TaW₂MoP₄ (Cm) by PBEsol → density of states within about 0.2 eV of the Fermi level 0.432 states/eV per atom
PtNi₃Al₄ (P4/mmm) by PBEsol → density of states within about 0.2 eV of the Fermi level 0.410 states/eV per atom
Ru₂Cu (Fm3̄m) by PBE → density of states within about 0.2 eV of the Fermi level 1.430 states/eV per atom, mean Fermi velocity 3.575 10⁵ m/s
CuZr (Pm3̄m) by PBE → density of states within about 0.2 eV of the Fermi level 1.279 states/eV per atom, mean Fermi velocity 3.031 10⁵ m/s, spin polarisation near the Fermi level -8.42 %, largest spin moment on one atom 0.170 μB